DFT results

MoW3C4 [#44], uniaxial strain ε = +1.5% along [100]
functional: PBEsol
unit-cell parameter a: 2.942 angstrom
b lattice parameter: 11.26 angstrom
unit-cell edge length c: 4.991 angstrom
crystallographic density D_x: 13.96 g/cm3
mean nearest-neighbour distance: 2.184 angstrom
shortest center-to-vertex distance in the C coordination polyhedron: 2.179 angstrom